First-principles data

| crystal | symmetry | functional | remark | calculated band-gap energy [eV] |
|---|---|---|---|---|
| SiGeO4 | I-4 | HSE06 | doubtful: two programs disagree under PBEsol | 6.82 |